Calculated properties

At the r²SCAN+rVV10 level, Cs2BaIn2Br6 (C2/m, No. 12) shows a magnitude of e²qQ/h at the Ba site of 31.9 MHz, a maximum barium nuclear quadrupole resonance (NQR) frequency of 15.9 MHz, a zz component of the In electric-field-gradient tensor in its principal axis system of -5.82 ×10²¹ V/m², an asymmetry parameter η of the In EFG tensor of 0.76, a magnitude of e²qQ/h at the In site of 109 MHz and a maximum indium nuclear quadrupole resonance (NQR) frequency of 17.2 MHz.